## RhFe2Ti, (110) film, thickness ≈ 8 Å, Co substituted for the outermost Fe
DFT-PBEsol results
mean distance to the nearest neighbour: 2.459 Å
height between the outermost atoms: 6.361 Å
distance from a replaced site to the nearest atom of the rest of the film: 2.355 Å

## tetragonal CuPdV3 (I4mm), (110) surface plane, d_slab = 6.4 Å
DFT-r2SCAN results
mean distance to the nearest neighbour: 2.489 Å
distance between the film's outermost nuclei: 4.247 Å
shortest distance between two atoms: 2.438 Å

## Sn3S2Se4 (C2/m), sheet, 2 layers
r²SCAN+D3(BJ) results
mean distance to the nearest neighbour: 2.629 Å
height between the outermost atoms: 9.435 Å
mean spacing of the layers: 6.190 Å

## WNb, (111) film, thickness ≈ 7 Å, Ta substituted for the outermost Nb
DFT-PBEsol results
mean distance to the nearest neighbour: 2.657 Å
height between the outermost atoms: 6.150 Å
distance from a replaced site to the nearest atom of the rest of the film: 2.637 Å

## orthorhombic PdPt2B (Cmcm), (100) surface plane, d_slab = 6.7 Å
DFT-r2SCAN results
mean distance to the nearest neighbour: 2.177 Å
distance between the film's outermost nuclei: 4.824 Å
shortest distance between two atoms: 2.005 Å

## orthorhombic Al4Co2Ru3Ta (Amm2), (010) surface plane, d_slab = 4.2 Å
DFT-PBEsol results
mean distance to the nearest neighbour: 2.496 Å
distance between the film's outermost nuclei: 2.629 Å
shortest distance between two atoms: 2.394 Å

## hexagonal InAuSc (P63/mmc), (10-10) surface plane, d_slab = 16.5 Å
DFT-r2SCAN results
mean distance to the nearest neighbour: 2.800 Å
distance between the film's outermost nuclei: 14.92 Å
shortest distance between two atoms: 2.620 Å

## Fe4Ni5 (I4/mmm), (100) surface, 7.5 Å film
DFT-r2SCAN results
mean distance to the nearest neighbour: 2.419 Å
distance between the film's outermost nuclei: 6.379 Å
shortest distance between two atoms: 2.392 Å

## cubic Ru12W (Im-3), (001) surface plane, d_slab = 10.7 Å
DFT-r2SCAN results
mean distance to the nearest neighbour: 2.507 Å
distance between the film's outermost nuclei: 9.437 Å
shortest distance between two atoms: 2.434 Å

## BaMgAuZn (R3m), (11-20) surface, 4.7 Å film
DFT-r2SCAN results
mean distance to the nearest neighbour: 2.796 Å
distance between the film's outermost nuclei: 3.027 Å
shortest distance between two atoms: 2.544 Å

## Ni5Cu (P4/mmm), (101) surface, 9.6 Å film
DFT-PBEsol results
mean distance to the nearest neighbour: 2.392 Å
distance between the film's outermost nuclei: 8.521 Å
shortest distance between two atoms: 2.328 Å

## Ba6Sr8Ni (R-3), (0001) surface, 13.9 Å film
DFT-r2SCAN results
mean distance to the nearest neighbour: 3.682 Å
distance between the film's outermost nuclei: 10.69 Å
shortest distance between two atoms: 2.926 Å

## ScHfAg4 (P4/mmm), (101) surface, 13.0 Å film
DFT-r2SCAN results
mean distance to the nearest neighbour: 2.862 Å
distance between the film's outermost nuclei: 11.94 Å
shortest distance between two atoms: 2.818 Å

## hexagonal AlNb4SiC2 (P-6m2), (11-20) surface plane, d_slab = 6.3 Å
DFT-r2SCAN results
mean distance to the nearest neighbour: 2.230 Å
distance between the film's outermost nuclei: 4.901 Å
shortest distance between two atoms: 2.045 Å

## orthorhombic Ga5Co2La (Immm), (100) surface plane, d_slab = 9.9 Å
DFT-r2SCAN results
mean distance to the nearest neighbour: 2.436 Å
distance between the film's outermost nuclei: 8.333 Å
shortest distance between two atoms: 2.262 Å

## trigonal barium cuprate (P3121), (10-10) surface plane, d_slab = 16.3 Å
DFT-r2SCAN results
mean distance to the nearest neighbour: 2.032 Å
distance between the film's outermost nuclei: 15.87 Å
shortest distance between two atoms: 1.778 Å